Simulation summary

With DFT (PBEsol), we obtain for orthorhombic BiPS in Pnma a volume of 21.8 Å³/atom.

Calculations on a neutral missing cadmium atom in monoclinic CsAuCdSe₂ in C2/m (30 atoms per supercell) with DFT (r2SCAN) yield a mean outward shift of the defect site's first shell of neighbours of 0.012 Å and a largest shift of a host atom of 0.298 Å.

With hybrid DFT (HSE06), we obtain for a rhombohedral PdNiCu₂(101̄0) slab in R3̄m (5.2 Å slab) (remark: doubtful) a work function of 4.44 eV.

With hybrid DFT (HSE06), we obtain for monoclinic SrSeO₃ in P2₁/m a shortest distance between two atoms of 1.690 Å.

Calculations on tetragonal Zr₂TaGe₂ in P4/mbm with r²SCAN+SOC (remark: doubtful: it includes the strain energy of another functional's geometry) yield a formation energy of -0.79 eV/atom.

With hybrid DFT (HSE06), we obtain for hexagonal TiMo₂GaC₂ in P6₃/mmc a density of states within about 0.4 eV of the Fermi level of 0.335 states/eV per atom.

Calculations on Hf2TiSnTe5S3 in Pm with r²SCAN+rVV10 (remark: doubtful: it includes the strain energy of another functional's geometry) yield an energy of mixing from Hf2TiSnS8 and Hf2TiSnTe8 in the P2/m structure of 37.18 meV/atom.

With hybrid DFT (HSE06), we obtain for orthorhombic Ba₂CdP₂ in Ibam a formation energy of -0.95 eV/atom.